| Crystal | Space group | Theory | Result |
|---|---|---|---|
| Ba2ZnGa3Ge4 | P-4m2 | r2SCAN | mean Bader charge (Ba) 1.27 e; mean Bader charge (Zn) 0.09 e; mean Bader charge (Ga) 0.03 e; mean Bader charge (Ge) -0.68 e |
| SrSiTeO6 | P312 | r2SCAN | mean Bader charge (Sr) 1.72 e; mean Bader charge (Si) 3.31 e; mean Bader charge (Te) 3.43 e; mean Bader charge (O) -1.41 e |